Tl2PO3 (Pbca) by r²SCAN shifted to the HSE06 gap -> long-wavelength refractive index 2.12, electronic dielectric constant 4.48, real refractive index (589 nm) 2.21, Δn(λ → ∞) 0.053, Δn(589 nm) 0.067, Abbe number Vd 16
monoclinic Bi2Te2O5(TeO3)2 (No. 14) by r²SCAN shifted to the HSE06 gap -> long-wavelength refractive index 2.21, electronic dielectric constant 4.91, real refractive index (589 nm) 2.30, Δn(λ → ∞) 0.071, Δn(589 nm) 0.084, Abbe number Vd 21; vs measured: Bi2Te2O5(TeO3)2 (chekhovichite, P21): refractive index 2.45 (at 589 nm, least principal value)